Computed values

Task: estimate the HSE06 result for Ta on Hf's site next to a vacancy of O in HfZrO4 in Pc (polar orthorhombic phase, Hf and Zr in alternate (001) planes, charge 0, spin 1/2, on the O site with 2 Hf and 2 Zr at a mean 2.19 Å, about C1 symmetry, nucleus: Ta with 6 O at 2.03 to 2.18 Å, part of the defect and with the most spin) (remark: transition-metal guests' couplings missed their lab check; the orbital term is left out, and may be large; the isotropic part lacks core polarization; in a test radical the isotropic part was over 25% off the all-electron value).
Answer: dipolar hyperfine coupling constant of ¹⁸¹Ta (T in A∥ = a_iso + 2T) -59.4 MHz